{"compound": "Ca5Zn3", "space_group": "I4/mcm", "method": "r²SCAN", "pressure coefficient of the highest-frequency mode [cm-1/GPa]": 9.4, "mode Grüneisen parameter of the highest-frequency phonon": 1.50, "minimum mode Grüneisen parameter for frequencies at or above 50 cm-1": 0.7, "incompressibility [GPa]": 29}
{"compound": "Nb2S3", "space_group": "P21/m", "method": "r²SCAN", "pressure coefficient of the highest-frequency mode [cm-1/GPa]": 2.2, "mode Grüneisen parameter of the highest-frequency phonon": 0.45}